Compound & Symmetry & Theory & Formation enthalpy [eV atom⁻¹] \\
\hline
rhombohedral Ca2Ir3As & R-3m & SevenNet-l3i5 (machine-learned potential) & -0.45 \\